r2SCAN predicts that a Ga atom (bonded to 4 O at 1.81 to 1.90 Å) in amorphous InGaZnO4 (cooled at 3 K/ps) (defect-free, quenched sample 3) (remark: such values missed their lab check; a learned potential made the glass) has a quadrupole coupling C_Q of ⁷¹Ga of 16.7 MHz and a field-gradient asymmetry η of 0.05.
r²SCAN-D4//ωB97X-D3(BJ) gives the gas-phase dissociation SiH(NHtBu)2 → Si(NHtBu)2 + H (remark: not checked against measurements) a bond dissociation energy at 0 K of 1.90 eV.